DFT results

Crystal  Case  Functional  Effective coordination number of Sr  Average length of bonds to Sr [Å]  Effective coordination number of Zr  Average length of bonds to Zr [Å]  Effective coordination number of O  Average length of bonds to O [Å]
monoclinic (P21/c) ZrO2 with Sr on 3.12% of the cation sites and compensating vacancies on 1.56% of the O sites  clamped to the polar phase's (001) plane at -3% biaxial strain, in its own lowest orientation, one quasi-random Zr31SrO63 cell  r2SCAN+rVV10  5.5  2.386  6.5  2.112  3.3  2.113